First-principles data

Formula  Space group  Theory  Enthalpy of formation [eV per atom]
S₂Se₄VW₂  P3m1  r²SCAN+rVV10  -0.74
Cr₂MoNa₃O₆  C2/m  r²SCAN+U  -2.17
Cs2RbMo3F12  R-3m  r²SCAN+U  -2.92
C₇H₁₃N₅  P1̄  r²SCAN+rVV10  -0.06
Ge₄La₃Pt₂Rh₂  Immm  r2SCAN  -1.11
B₆Cr₂Sr  Immm  r2SCAN  -0.38
BaCu3In2  Cmcm  r2SCAN  -0.16
HfPSi  P4/nmm  r2SCAN  -0.82
Cu₃O₇PbTe  Pnma  r2SCAN  -0.97
C₇H₆Cl₂N₂O  P2₁/c  r²SCAN+rVV10  -0.15
ScHfRu2  Fm-3m  r2SCAN  -0.76
K₂Pu₂Se₆Zr  C2/m  r²SCAN+rVV10  -1.75
As₄FeIr₃La₂  P4̄m2  r2SCAN  -0.84
Fe₃RuSc₂  R3̄m  r2SCAN  -0.28
Fe₃SiY₂  P6₃/mmc  r2SCAN  -0.27
Sc2WMn5B2  P4/mbm  r2SCAN  -0.21
CrMo₂Ta  P4mm  r2SCAN  0.01
Fe₃W  Immm  r2SCAN  0.13
LaAg6Zn6  Immm  r2SCAN  -0.18
C₉H₄Cl₆O₄  P2₁  r²SCAN+rVV10  -0.43
Pd₁₃Se₂  P1̄  r2SCAN  -0.08
Co₂Fe₂Ni  I4/mmm  r2SCAN  -0.09
Br₄In₃Rb  Cmmm  r²SCAN+rVV10  -0.99
CuLa₄Ni₂  Cc  r2SCAN  -0.18